Simulation summary

When MnAu6CdAg (Cm) is calculated with HSE06, the average DOS within approximately ±0.4 eV of the Fermi level is 0.227 states/eV per atom, the spin polarization near the Fermi level is -7.18 %, the maximum spin magnetic moment on a single atom is 4.593 Bohr magnetons and the excess enthalpy over a mechanical mixture of C2/m MnAu$_6$Ag$_2$ and C2/m MnAu$_6$Cd$_2$ is -11.70 meV per atom.